compound & system & theory & remark & result \\
\hline
gas-phase reaction Ir(EtCp)(C2H4)2 → Ir(C2H4)2 + EtCp & - & ωB97M-V//PBE0-D3(BJ) & not checked against measurements & bond dissociation enthalpy (BDE) at 298 K 351.7 kJ mol⁻¹; Gibbs free energy of reaction at 298 K and 1 bar 291 kJ mol⁻¹; Gibbs free energy of reaction at 500 K and 1 bar 249 kJ mol⁻¹; Gibbs free energy of reaction at 700 K and 1 bar 206 kJ mol⁻¹ \\
gas-phase reaction YCp2(vinyl) → YCp2 + vinyl & - & CCSD(T)//PBE0-D3(BJ) & not checked against measurements; the program warned about an electronic state & bond dissociation enthalpy (BDE) at 298 K 345.9 kJ mol⁻¹ \\
gas-phase reaction AsMe2(SMe) → AsMe2 + SMe & - & CCSD(T)//PBE0-D3(BJ) & not checked against measurements & bond dissociation enthalpy (BDE) at 298 K 252.3 kJ mol⁻¹ \\
the gas-phase reaction Sb(NEtMe)3 → Sb(NEtMe)2 + NEtMe & - & ωB97M-V//PBE0-D3(BJ) & not checked against measurements & bond dissociation enthalpy (BDE) at 298 K 230.3 kJ mol⁻¹; Gibbs free energy of reaction at 298 K and 1 bar 165 kJ mol⁻¹; Gibbs free energy of reaction at 500 K and 1 bar 120 kJ mol⁻¹; Gibbs free energy of reaction at 700 K and 1 bar 77 kJ mol⁻¹ \\
gas-phase reaction SiF4(CO) → SiF4 + CO & - & ωB97M-V//PBE0-D3(BJ) & not checked against measurements; a ligand is only loosely held & bond dissociation enthalpy (BDE) at 298 K 3.5 kJ mol⁻¹; Gibbs free energy of reaction at 298 K and 1 bar -25 kJ mol⁻¹; Gibbs free energy of reaction at 500 K and 1 bar -48 kJ mol⁻¹; Gibbs free energy of reaction at 700 K and 1 bar -71 kJ mol⁻¹ \\
gas-phase reaction Se(vinyl)2 → Se(vinyl) + vinyl & - & PBE0-D3(BJ) & not checked against measurements & bond dissociation enthalpy (BDE) at 298 K 297.6 kJ mol⁻¹; ΔS_rxn at 298 K and 1 bar 172 J/(mol K) \\
the gas-phase reaction Cu(nacnac)2 → Cu(nacnac) + nacnac & nacnac: N,N'-dimethyl-2,4-pentanediiminato & ωB97M(2)//PBE0-D3(BJ) & not checked against measurements & bond dissociation enthalpy (BDE) at 298 K 233.9 kJ mol⁻¹ \\
gas-phase reaction TiF4(PMe3) → TiF4 + PMe3 & - & PBE0-D3(BJ) & not checked against measurements & bond dissociation enthalpy (BDE) at 298 K 67.2 kJ mol⁻¹; ΔS_rxn at 298 K and 1 bar 143 J/(mol K) \\
gas-phase reaction ZnCl(NEt2) → Zn(NEt2) + Cl & - & ωB97M(2)//PBE0-D3(BJ) & - & bond dissociation enthalpy (BDE) at 298 K 453.6 kJ mol⁻¹ \\
gas-phase reaction SnEt → Sn + Et & - & PBE0-D3(BJ) & spin-orbit coupling is treated only roughly & bond dissociation enthalpy (BDE) at 298 K 170.7 kJ mol⁻¹; ΔS_rxn at 298 K and 1 bar 115 J/(mol K) \\
gas-phase reaction BMe2(NHEt) → BMe2 + NHEt & - & r2SCAN-D4//PBE0-D3(BJ) & not checked against measurements & bond dissociation enthalpy (BDE) at 298 K 508.2 kJ mol⁻¹ \\
gas-phase reaction MgCpF → MgCp + F & - & ωB97M(2)//PBE0-D3(BJ) & not checked against measurements & bond dissociation enthalpy (BDE) at 298 K 574.4 kJ mol⁻¹ \\
the gas-phase reaction Mg(SH)2 → Mg(SH) + SH & - & CCSD(T)//PBE0-D3(BJ) & not checked against measurements & bond dissociation enthalpy (BDE) at 298 K 345.4 kJ mol⁻¹ \\
the gas-phase reaction SiMe3(NiPr2) → SiMe3 + NiPr2 & - & ωB97M(2)//PBE0-D3(BJ) & not checked against measurements & bond dissociation enthalpy (BDE) at 298 K 389.5 kJ mol⁻¹ \\
gas-phase reaction SiEtF3 → SiEtF2 + F & - & ωB97M-V//PBE0-D3(BJ) & - & bond dissociation enthalpy (BDE) at 298 K 684.4 kJ mol⁻¹; Gibbs free energy of reaction at 298 K and 1 bar 641 kJ mol⁻¹; Gibbs free energy of reaction at 500 K and 1 bar 611 kJ mol⁻¹; Gibbs free energy of reaction at 700 K and 1 bar 581 kJ mol⁻¹ \\
gas-phase reaction WCl3(OH)3 → WCl3(OH)2 + OH & - & PBE0-D3(BJ) & not checked against measurements & bond dissociation enthalpy (BDE) at 298 K 287.7 kJ mol⁻¹; ΔS_rxn at 298 K and 1 bar 167 J/(mol K) \\
the gas-phase reaction S(OMe)2 → S(OMe) + OMe & - & r2SCAN-D4//PBE0-D3(BJ) & not checked against measurements & bond dissociation enthalpy (BDE) at 298 K 243.7 kJ mol⁻¹ \\
gas-phase reaction SnBr3 → SnBr2 + Br & - & ωB97M-V//PBE0-D3(BJ) & - & bond dissociation enthalpy (BDE) at 298 K 134.1 kJ mol⁻¹; Gibbs free energy of reaction at 298 K and 1 bar 97 kJ mol⁻¹; Gibbs free energy of reaction at 500 K and 1 bar 70 kJ mol⁻¹; Gibbs free energy of reaction at 700 K and 1 bar 43 kJ mol⁻¹ \\
gas-phase reaction PtCl3 → PtCl2 + Cl & - & ωB97M(2)//PBE0-D3(BJ) & not checked against measurements; spin-orbit coupling is treated only roughly & bond dissociation enthalpy (BDE) at 298 K 182.7 kJ mol⁻¹ \\
the gas-phase reaction RhCl(cod) → RhCl + cod & cod: 1,5-cyclooctadiene & PBE0-D3(BJ) & not checked against measurements; spin-orbit coupling is treated only roughly & bond dissociation enthalpy (BDE) at 298 K 331.1 kJ mol⁻¹; ΔS_rxn at 298 K and 1 bar 189 J/(mol K) \\
gas-phase reaction AsCl2(NCO) → AsCl2 + NCO & - & PBE0-D3(BJ) & not checked against measurements & bond dissociation enthalpy (BDE) at 298 K 312.8 kJ mol⁻¹; ΔS_rxn at 298 K and 1 bar 160 J/(mol K) \\
gas-phase reaction Co(CO)2(NO)(SMe2) → Co(CO)2(NO) + Me2S & - & ωB97M-V//PBE0-D3(BJ) & this method missed its lab check; spin-contaminated & bond dissociation enthalpy (BDE) at 298 K 101.2 kJ mol⁻¹; Gibbs free energy of reaction at 298 K and 1 bar 52 kJ mol⁻¹; Gibbs free energy of reaction at 500 K and 1 bar 16 kJ mol⁻¹; Gibbs free energy of reaction at 700 K and 1 bar -19 kJ mol⁻¹ \\
gas-phase reaction ZnCl2(CO) → ZnCl2 + CO & - & r2SCAN-D4//PBE0-D3(BJ) & not checked against measurements & bond dissociation enthalpy (BDE) at 298 K 17.9 kJ mol⁻¹ \\
gas-phase reaction AlMe2(OMe) → AlMe2 + OMe & - & CCSD(T)//PBE0-D3(BJ) & not checked against measurements & bond dissociation enthalpy (BDE) at 298 K 493.0 kJ mol⁻¹ \\